* beta-Si3N4 [P6_3/m], point defect S_N, on the N site with 3 Si neighbours at a mean 1.74 Å, net spin 1 μB at charge -2 and 0 μB at charge -3, in a metastable form at charge -2: DD-r²SCAN + one-dimensional multiphonon theory with HSE06 coupling (remark: it has rearranged away from the named sites; one charge is never the lowest (negative U); a lower electronic state was found; the repulsion is overstated; depends on where the coupling is taken; such values missed their lab check badly, and real capture can be far faster) σ_n(T = 300 K) for direct multiphonon capture of an electron at a defect of charge -2 7.2e-20 cm²